Computed values

| compound | space group | case | theory | remark | emission width at 0 K (hole capture at charge -4) [eV] |
|---|---|---|---|---|---|
| monoclinic HfO<sub>2</sub> | P2<sub>1</sub>/c | Mo<sub>i</sub>, μ<sub>tot</sub>(q = -3) = 1 μB, μ<sub>tot</sub>(q = -4) = 0 μB | DFT (r2SCAN) | one charge is never the lowest (negative U); one charge would lose its carrier to a band; the host also self-traps holes; such values missed their lab check | 0.40 |